Crystal & Symmetry & Functional & Coefficient of direct absorption for 589 nm light [per μm] & Theoretical maximum power conversion efficiency of a 0.5 μm thick solar cell from direct absorption [%] \\
\hline
Pa₆NCl₁₅ & Im-3m, cubic & r2SCAN+rVV10 shifted to the HSE06 gap & 20 & 24.9 \\